DFT results

When SiHCl(ads) → SiCl(ads) + H(ads) on the Mo(321) surface is calculated with harmonic transition-state theory on optB88-vdW//rev-vdW-DF2 (remark: the same calculation in rev-vdW-DF2 missed its lab check on barriers), the log10 of the rate constant of the forward reaction in s⁻¹ at 200 °C is 12.8, the log10 of the rate constant of the forward reaction in s⁻¹ at 300 °C is 12.9, the log10 of the rate constant of the forward reaction in s⁻¹ at 400 °C is 12.9 and the log₁₀(k_−1/s⁻¹), reverse step, per site with θ = 1 for each reacting adsorbate, T = 300 °C is 8.2. When the reaction CHC* → CH* + C* on Ru(10-15) is calculated with harmonic transition-state theory on rev-vdW-DF2 (remark: this method missed its lab check on barriers), the log10 of the rate constant of the forward reaction in s⁻¹ at 200 °C is -1.0, the log10 of the rate constant of the forward reaction in s⁻¹ at 300 °C is 1.4, the log10 of the rate constant of the forward reaction in s⁻¹ at 400 °C is 3.1 and the log₁₀(k_−1/s⁻¹), reverse step, per site with θ = 1 for each reacting adsorbate, T = 300 °C is 2.3. When CH3C* → CH3* + C* on Rh(111) is calculated with harmonic transition-state theory on RPBE//rev-vdW-DF2, the log10 of the rate constant of the forward reaction in s⁻¹ at 200 °C is -5.4, the log10 of the rate constant of the forward reaction in s⁻¹ at 300 °C is -2.1, the log10 of the rate constant of the forward reaction in s⁻¹ at 400 °C is 0.2 and the log₁₀(k_−1/s⁻¹), reverse step, per site with θ = 1 for each reacting adsorbate, T = 300 °C is 7.5. We ran harmonic transition-state theory on RPBE//rev-vdW-DF2 on the reaction CCH2CHC* → CCHCHC* + H* on Ir(211) and found that its log10 of the rate constant of the forward reaction in s⁻¹ at 200 °C is 1.7, its log10 of the rate constant of the forward reaction in s⁻¹ at 300 °C is 3.6, its log10 of the rate constant of the forward reaction in s⁻¹ at 400 °C is 5.0 and its log₁₀(k_−1/s⁻¹), reverse step, per site with θ = 1 for each reacting adsorbate, T = 300 °C is 1.0.